Q: What does PBEsol give for BeHgGe$_2$P$_4$ (Aem2)?
A: The volume per atom is 19.6 Å³/atom.

Q: What does PET-MAD-S 1.6 (machine-learned potential) give for LaTlInAsSe4 (P2/m)?
A: The volume per atom is 28.9 Å³/atom.